Simulation summary

[HISS] O vacancy near the interface of monoclinic HfO₂(001) on amorphous SiO₂, at a depth of 3.5 Å in amorphous SiO₂ from interface 2, 2-fold coordinated by Si (remark: one site in one model; a metastable level in HSE06; includes a wider rearrangement of the stack; the same calculation in HSE06 missed its lab check): CTL (+2/+1) relative to the m-HfO₂ VBM = 3.48 eV